Simulation summary

According to HSE06, Al1 Ga2 In1 Sb4 (#111) has a lattice constant a of 6.242 Å, a lattice constant c of 6.254 Å, a density of 5.235 g/cm³ and a mean distance to the nearest neighbour of 2.691 Å.
According to r2SCAN, In4 S1 Se1 (#38) (+1.5% biaxial strain in the (001) plane, other dimensions held) has a mean distance to the nearest neighbour of 2.841 Å, a shortest distance from In to its first shell of neighbours of 2.807 Å and a longest distance from In to its first shell of neighbours of 3.225 Å.
According to PBEsol, a freestanding sheet of Se1 Sn2 Te1 has a lattice constant a of 4.350 Å, a lattice constant b of 4.422 Å, a mean distance to the nearest neighbour of 2.794 Å and a height between the outermost atoms of 2.928 Å.
According to EAM (force field), CrB-type CuZr (remark: doubtful: it relaxed to a cell whose proportions differ from the given one's by over 8%) has a volume of 18.2 Å³/atom.
At the HSE06 level, Cd5MgTe5S (Cm) shows a theoretical smallest direct gap of 0.653 eV.
At the PET-MAD-S 1.6 (machine-learned potential) level, Cu3 Sc3 Se8 Si1 (#81) shows a formation energy of -1.00 eV/atom.
According to PBEsol, NaInO<sub>2</sub> (sodium indate) (#122) has a volume of 15.6 Å³/atom.
According to PBEsol, Pd1 Ta3 (#223) has a theoretical band gap of 0.00 eV.